First-principles data

r²SCAN on r²SCAN+rVV10 geometries run on freestanding polar orthorhombic (Pmn2_1) HfO₂ (011) slab with 5 cation layers, Miller indices referred to a 3.4 × 5.1 × 3.8 Å cell, NH substituted for O, 2 per 43 Å² surface cell on each side (remark: not checked against measurements; includes the effect of the field from its faces' net charge; it may have no barrier to the lower form; only metastable) finished: area-normalized excess energy ΔE/2A (average of both faces, relative to the crystal and free NH₃ and H₂O at 0 K) = 2.437 J/m^2, E_rel w.r.t. bulk monoclinic P21/c, NH₃(g) and H₂O(g) at 0 K = 785.9 meV per cation